DFT results

When the formation of MoCl* and NH₂* from Mo(NH₂)Cl* on the Mo/N-terminated (001) facet of β-phase Mo₂N is calculated with rev-vdW-DF2, the Mo-N distance in the transition state (breaking bond) is 2.97 Å, the magnitude of the transition state's imaginary frequency (rigid slab) is 169 cm-1, the net Bader charge on the adsorbate in the transition state is -0.51 e and the zero-point correction to the forward barrier is -0.05 eV. When the reaction Mo((CH3)3CN)(N(CH3)2)2* → Mo((CH3)3CN)(N(CH3)2)* + N(CH3)2* on Mo(321) is calculated with rev-vdW-DF2, the Mo-N distance in the transition state (breaking bond) is 3.02 Å, the magnitude of the transition state's imaginary frequency (rigid slab) is 27 cm-1, the net Bader charge on the adsorbate in the transition state is -1.40 e and the zero-point correction to the forward barrier is -0.05 eV. When the reaction Mo((CH3)3CN)(N(CH3)2)* → Mo((CH3)3CN)* + N(CH3)2* on Si-terminated Mo3Si(110) is calculated with rev-vdW-DF2, the Mo-N distance in the transition state (breaking bond) is 3.07 Å, the magnitude of the transition state's imaginary frequency (rigid slab) is 113 cm-1, the net Bader charge on the adsorbate in the transition state is -1.33 e and the zero-point correction to the forward barrier is -0.04 eV. When the reaction Mo((CH3)3CN)2(N(CH3)2)2* → Mo((CH3)3CN)(N(CH3)2)2* + (CH3)3CN* on Si-terminated hexagonal MoSi2(10-11) is calculated with rev-vdW-DF2 (remark: the saddle has no imaginary mode on a rigid slab), the Mo-N distance in the transition state (breaking bond) is 2.72 Å, the net Bader charge on the adsorbate in the transition state is -2.24 e and the zero-point correction to the forward barrier is -0.08 eV.